According to r²SCAN+SOC, the (100) surface of SrScIn (space group P4/nmm) (12.3 Å film) (remark: doubtful: the gap is so narrow that the bands may be crossed or inverted) has a calculated band gap of 0.14 eV.
According to HSE06, the (100) surface of AgInS2 (space group Pna21) (14.0 Å film) has a mean distance to the nearest neighbour of 2.450 Å, a distance between the film's outermost nuclei of 12.53 Å and a shortest distance between two atoms of 2.377 Å.
At the r2SCAN level, a neutral Zn vacancy (site 3 of 4) in Zn7SSe6 (space group Imm2) (28-atom cell) shows a calculated widest gap near the Fermi level of 1.699 eV and a calculated gap between filled and empty levels of 0.000 eV.
At the MACE-MPA-0 (machine-learned potential) level, Ta substituting for Te in Ag2TeSe4 (space group Pbam) (1 in 4) shows a substitution energy of -2.11 eV.
At the r2SCAN level, the AlLiSe₂(110) surface (space group I4̄2d, tetragonal) (8.3 Å thick layer) shows an ionization potential of 6.33 eV.
At the r2SCAN level, Sn₂YCa (space group P4/mmm, tetragonal) shows a density of states within about 0.4 eV of the Fermi level of 0.556 states/eV per atom.
At the r²SCAN+SOC level, a neutral Sr vacancy in Sr2CaPt4Ga3 (space group P-4m2) (30-atom cell, from the pure elements) (remark: doubtful: it includes the strain energy of another functional's geometry) shows a formation energy of 2.84 eV.
According to SevenNet-0 (machine-learned potential), neutral V_{Pd} in Ga₂PdY (space group Cmcm, orthorhombic) (32-atom cell, μ_i = μ_i(pure element)) has a formation energy of 1.81 eV.
At the r2SCAN level, the Au₃BaGe(100) surface (space group I4mm, tetragonal) (9.5 Å thick layer) shows a surface energy of 0.69 J/m².
According to HSE06, a (110) film of CaMgAuIn (about 12 Å thick (on the ordered crystal's own axes), with Al for the outermost In) has a work function of 3.84 eV.
At the HSE06 level, the ZnCdBeTe₃(112̄0) surface (space group P3m1, trigonal) (8.5 Å thick layer) shows a calculated band gap of 2.70 eV.
According to HSE06+D3, a 2D sheet of Mg₂BrI₃ (space group Pm, monoclinic) (1-layer slab) has a cleavage energy of 0.13 J/m².
According to r2SCAN, Ti_{Y} in Y₄SiSb₂ (space group I4̄2d, tetragonal) (1 out of 16) has a density of states within about 0.4 eV of the Fermi level of 0.582 states/eV per atom, a spin polarisation near the Fermi level of 16.23 %, a net spin moment of the cell of 8.034 μB and a largest spin moment on one atom of 1.635 μB.
According to optPBE-vdW, Se_{P} (5-fold site) in ZnNi₄Ca₂P₃ (space group C222, orthorhombic) (1 out of 9) (remark: doubtful: it includes the strain energy of another functional's geometry) has a substitution energy of 0.15 eV.
According to vdW-DF2, Rh_{Ir} in IrRb₃O₄ (space group I4/mmm, tetragonal) (1 out of 4) (remark: doubtful: it includes the strain energy of another functional's geometry) has a substitution energy of 1.15 eV.
According to PBEsol, Li3MgO (space group R-3m) has a volume of 13.6 Å³ per atom.
At the PBEsol level, In₄Se₃S₂ (space group C2/m, monoclinic) shows a formation energy of -0.50 eV per atom.
According to r²SCAN+SOC, the PtMg₂Sr(001) surface (space group Cmcm, orthorhombic) (12.2 Å thick layer) has a density of states within about 0.2 eV of the Fermi level of 0.503 states/eV per atom.
At the MACE-MPA-0 (machine-learned potential) level, Cs₄Cl₃Br (space group I4/mmm, tetragonal) (remark: without LO-TO splitting) shows a highest zone-center phonon frequency of 113 cm⁻¹.
At the PBEsol level, the Cu₄MnS₅(100) surface (space group I4̄, tetragonal) (12.1 Å thick layer) shows a surface energy of 0.53 J/m².
According to r2SCAN, Cu₂PtMn (space group I4/mmm, tetragonal) has a net magnetic moment of 1.09 μB per atom.
At the HISS level, the (001) surface of YRh4Ge2 (space group P42/mnm) (9.6 Å film) shows a density of states within about 0.2 eV of the Fermi level of 0.617 states/eV per atom.
At the HSE06 level, the Zn₂SeTe(010) surface (space group Cm, monoclinic) (4.1 Å thick layer) shows a calculated smallest direct gap of 3.316 eV. Measurements on bulk ZnSe0.5Te0.5 (alloy, F-43m) find a band gap of 2.12 eV.
According to PET-MAD-S 1.6 (machine-learned potential), Mo₂TaN₃ (space group P3̄1m, trigonal) has a formation energy of -0.72 eV per atom.
At the PBEsol level, neutral Heᵢ in Ag₂LaO₄ (space group I4₁/a, tetragonal) (supercell of 28 atoms) shows a density of states within about 0.4 eV of the Fermi level of 0.464 states/eV per atom.
According to PBEsol, MnSn4Te5 (space group I4) has a net magnetic moment of 0.50 μB per atom.
According to r2SCAN, Ti4Ir2Ru (space group P-1) has a formation energy of -0.85 eV per atom.
According to HSE06, celestine (SrSO₄) (space group Pnma, orthorhombic) has a calculated widest gap near the Fermi level of 8.027 eV and a calculated gap between filled and empty levels of 8.027 eV.
According to r²SCAN+rVV10, the Sn₁₂CuAu₆(0001) surface (space group R3̄, rhombohedral) (7.6 Å thick layer) has a work function of 4.37 eV.
At the BEEF-vdW level, Pd₂Ni₃Cu₂ (space group Cm, monoclinic) shows a density of states within about 0.4 eV of the Fermi level of 1.215 states/eV per atom, a spin polarisation near the Fermi level of -51.50 % and a largest spin moment on one atom of 0.643 μB.
At the r2SCAN level, the Sn₅SSe₄(110) surface (space group C2/m, monoclinic) (7.9 Å thick layer) shows a mean distance to the nearest neighbour of 2.705 Å, a distance between the film's outermost nuclei of 6.965 Å and a shortest distance between two atoms of 2.647 Å.
According to TM, the Al₄PdSi(110) surface (space group I4₁/amd, tetragonal) (10.5 Å thick layer) (remark: doubtful: it includes the strain energy of another functional's geometry) has a surface energy of 1.31 J/m².